hybrid DFT (HSE06) predicts that the scandium silicide Sc8Si (I4/mmm) has a computed band gap of 0.00 eV.

DFT (r2SCAN) gives CoPd2Pt2Ni4 intermetallic (Imm2) a volume per atom of 12.9 Å^3/atom.

hybrid DFT (HSE06) predicts that sulfur incorporated on the iodine sublattice in TlBr2I (P63/mmc) (1 in 8) has a M_tot per cell of 1 μ_B and a maximum local spin moment of 0.491 μ_B.

TM predicts that a neutral native aluminum interstitial in lithium mercury aluminum selenide LiHg2AlSe4 (I-4) (40-atom cell, from the pure elements) (remark: doubtful: it includes the strain energy of another functional's geometry) has a ΔE_f of 1.28 eV.

WC gives GaAl3P2As2 (P3m1) a computed maximum gap around the Fermi energy of 1.316 eV and a computed energy separation between the highest filled and lowest empty states of 1.316 eV.

hybrid DFT (HSE06) predicts that lead incorporated on the antimony sublattice in In3SbS6 (P21/m) (1 in 4) has a computed maximum gap around the Fermi energy of 2.167 eV and a computed energy separation between the highest filled and lowest empty states of 0.000 eV.

DFT (PBEsol) gives ZrPd3Hg4 intermetallic (I4/mmm) a K_0 of 127 GPa.

hybrid DFT (HSE06) gives the (110) face of beryllium hydride BeH2 (I-42d) (11.1 Å film) an ionization potential (IP) of 8.45 eV.

hybrid DFT (HSE06) gives the cesium silver oxide Cs3AgO (P63/mmc) a K_0 of 6 GPa.

r2SCAN+D4 predicts that the (100) face of ordered CdSe0.5Te0.5 (P4/nmm) (6.2 Å film) (remark: doubtful: it includes the strain energy of another functional's geometry) has a surface energy of 0.66 J/m^2.

DFT (r2SCAN) gives manganese incorporated on the cobalt sublattice (next to 9 Co and 3 Cu) in Co3Ni2Cu3 intermetallic (R3m) (16.7% Mn) a density of states within about 0.4 eV of the Fermi energy of 0.795 states/eV per atom, a spin polarisation near the Fermi level of -57.95 %, a M_tot per cell of 14.45 μ_B and a maximum local spin moment of 3.105 μ_B.

hybrid DFT (HSE06) predicts that Bi substituting for Si (site 2 of 2) in PdSi3P4 (I-42m) (1 in 12) has a computed energy separation between the highest filled and lowest empty states of 0.000 eV.

AM05 gives a neutral missing silicon atom in Ge11Si (R3) (48-atom cell) a computed energy separation between the highest filled and lowest empty states of 0.000 eV.

r2SCAN+rVV10 gives a neutral S-on-Ag antisite in AgFeS2 (I-42d) (40-atom cell) a M_tot per cell of 1 μ_B and a maximum local spin moment of 3.468 μ_B.

DFT (r2SCAN) predicts that a (100) film of ZrCo2P2 (about 7 Å thick (on the ordered crystal's own axes), with Cu for the outermost Co) has a work function Φ of 4.60 eV.

DFT (PBEsol) gives a neutral missing antimony atom in Ti4SbN2S (P-6m2) (32-atom cell, from the pure elements) a ΔE_f of 1.35 eV.